Calculated properties

HSE06 on r2SCAN+rVV10 geometries gives magnesium-doped Hf0.5Zr0.5O2 in the polar Pca2_1 phase, Mg on 6.25% of cation sites with compensating V_O on 3.12% of O sites ((111) film, +2% biaxial strain, one Hf15Zr15Mg2O62 SQS, lowest-barrier unconstrained switching path found, 32 f.u.) (remark: not checked against measurements) a switching barrier of 14.3 meV per formula unit.